First-principles data

* slab model of the monoclinic Hf0.5Zr0.5O2 (111) surface (P21/c, free-standing, 6 cation layers), plane-by-plane Hf–Zr alternation, no passivation, Gd_Hf ×2 and V_O ×1 per 49 Å², dopants in the outermost cation plane: PBEsol on r2SCAN+rVV10 geometries (remark: not checked against measurements) solution energy (taking up bixbyite Gd2O3 and giving off monoclinic HfO2) -0.362 eV per Gd, change on doping in the vacuum-level step (face near the dopants minus far face) -0.34 eV
* 4H-SiC(0001):OH, with a 1:1 ratio of OH to top-layer Si atoms, ordered monolayer of the aminosilane C16H21NSi (O-H* + R-SiMe2(NMe2) → O-SiMe2R* + HNMe2, R = biphenyl-4-yl), coverage 2.44 molecules nm⁻², 1 per surface cell: BEEF-vdW on rev-vdW-DF2 geometries (remark: this kind of calculation missed its lab check; on the hexagonally stacked one of this polytype's two terraces; such changes were mostly too negative; the uncoated slab has two close forms, which differ in work function) change in work function on coating (the step in the vacuum level, with no band bending) -0.05 eV